First-principles data

## the third transition state in the aqueous cleavage of the Si-N bond of Si(NHSiH3)2(OH)-NHSiH3 (a cluster model of silicon nitride) by NH2OH (by its O), 3 further explicit waters, etchant at 1 mol/L, associative path; at this point: Si-N breaks
ωB97M-V/SMD//B3LYP-D4 results
Wiberg bond order between the central Si and the leaving N: 0.16
IAO charge on the central Si atom: 1.79 e
IAO-derived partial atomic charge on the N being displaced: -0.99 e

## transition state in the aqueous cleavage of the Si-N bond of Si(NH2)-NH at a corner of the cage Si4(NH)6, whose other corners bear H (a cluster model of silicon nitride) by H3PO4, 3 further explicit waters, etchant at 1 mol/L, direct path with no adduct; at this point: Si-O forms and Si-N breaks
ωB97M-V/SMD//B3LYP-D4 results
Wiberg bond order between the central Si and the leaving N: 0.52
IAO charge on the central Si atom: 1.72 e
IAO-derived partial atomic charge on the N being displaced: -0.94 e
Wiberg bond index (WBI) for the incipient Si–O bond: 0.15

## the second transition state in the aqueous cleavage of the Si-N bond of Si(NH2)3-NHSiH3 (a cluster model of silicon nitride) by NH2O⁻, 3 further explicit waters, etchant at 1 mol/L, associative path; at this point: H transfer
ωB97M-V/SMD//B3LYP-D4 results
Wiberg bond order between the central Si and the leaving N: 0.43
IAO charge on the central Si atom: 1.69 e
IAO-derived partial atomic charge on the N being displaced: -1.03 e

## first transition state in the aqueous cleavage of the Si-N bond of Si(OH)3-NH2 (a cluster model of silicon nitride) by acetic acid, 3 further explicit waters, etchant at 1 mol/L, associative path; at this point: Si-O forms
ωB97M-V/SMD//B3LYP-D4 results
Wiberg bond order between the central Si and the leaving N: 0.56
IAO charge on the central Si atom: 1.91 e
IAO-derived partial atomic charge on the N being displaced: -0.80 e
Wiberg bond index (WBI) for the incipient Si–O bond: 0.07

## the third intermediate in the aqueous cleavage of the Si-N bond of Si(NH2)3-N(SiH3)2 (a cluster model of silicon nitride) by water (helped by H2PO4⁻), 3 further explicit waters, etchant at 1 mol/L, associative path; at this point: adduct
ωB97M-V/SMD//B3LYP-D4 results
Wiberg bond order between the central Si and the leaving N: 0.33
IAO charge on the central Si atom: 1.72 e
IAO-derived partial atomic charge on the N being displaced: -1.10 e
WBI of the newly formed Si–O bond: 0.69

## the first intermediate in the aqueous cleavage of the Si-N bond of Si(NH2)3-NHSi(OH)3 (a cluster model of silicon nitride) by OH⁻, 3 further explicit waters, etchant at 1 mol/L, associative path; at this point: adduct
ωB97M-V/SMD//B3LYP-D4 results
Wiberg bond order between the central Si and the leaving N: 0.68
IAO charge on the central Si atom: 1.69 e
IAO-derived partial atomic charge on the N being displaced: -1.20 e
WBI of the newly formed Si–O bond: 0.49

## the first intermediate in the aqueous cleavage of the Si-N bond of Si(CH3)(NH2)2-NHSiH3 (a cluster model of SiCN) by F⁻, 3 further explicit waters, etchant at 1 mol/L, associative path; at this point: adduct
ωB97M-V/SMD//B3LYP-D4 results
Wiberg bond order between the central Si and the leaving N: 0.73
IAO charge on the central Si atom: 1.66 e
IAO-derived partial atomic charge on the N being displaced: -1.17 e
WBI of the newly formed Si–F bond: 0.31

## seventh transition state in the aqueous cleavage of the Si-N bond of Si(NH2)2F-NHSiH3 (a cluster model of silicon nitride) by H2SO4, 3 further explicit waters, etchant at 1 mol/L, its parts already together, associative path; at this point: Si-N breaks
ωB97M-V/SMD//B3LYP-D4 results
Wiberg bond order between the central Si and the leaving N: 0.04
IAO charge on the central Si atom: 1.89 e
IAO-derived partial atomic charge on the N being displaced: -1.03 e